Simulation summary

rhombohedral Sb (R-3m), at 6 GPa by GGA-PBE (remark: doubtful: the k-mesh, or the interpolation on it, may be too coarse) → electronic density of states near the Fermi level (within about 0.2 eV) 0.131 states/eV per atom, orientationally averaged unscreened plasma frequency 3.556 eV, unscreened plasma energy in the basal plane 4.029 eV, bare c-axis plasma frequency ωp,c 2.339 eV, bulk resistivity × MFP, directional mean 37.53 10⁻¹⁶ Ω m², basal-plane ρλ 30.12 10⁻¹⁶ Ω m²
Ag2CuAl (P4/mmm), 16 GPa by GGA-PBEsol → electronic density of states near the Fermi level (within about 0.2 eV) 0.272 states/eV per atom, mean Fermi velocity ⟨vF⟩ 11.21 10⁵ m/s
Cu6SnPb (Pmm2) by r2SCAN meta-GGA → electronic density of states near the Fermi level (within about 0.2 eV) 0.259 states/eV per atom
PtPd3Si4 (R3) by AM05 → electronic density of states near the Fermi level (within about 0.2 eV) 0.348 states/eV per atom